crystal, space group, functional, electron band mass [m0]
ordered Ge₀.₅Si₂.₅N₄, I4̄, rev-vdW-DF2, 0.71